First-principles data

## Ru(PF3)_ads → Ru_ads + PF3_ads on ruthenium (0001)
r²SCAN+rVV10//rev-vdW-DF2 results
remark: this method puts whole depositions too far uphill; a bond is so stretched that an adsorbate may be little more than its pieces; a ligand is bound by another atom than usual
ΔE_rxn (species adsorbed separately): 0.00 eV